We ran DFT (r2SCAN) on Pt3Rh4Sn (#12) and found that its bare Drude plasma energy is 3.61 eV, its lowest unscreened intraband plasma energy over electric-field directions is 3.50 eV, its −Re(ε)/Im(ε) at a wavelength of 633 nm is 0.82, its total solar absorptance of an opaque surface is 25 %, its luminous transmittance T_lum for a 10 nm thin film is 18 % and its hyperbolic bandwidth is 0.00 eV.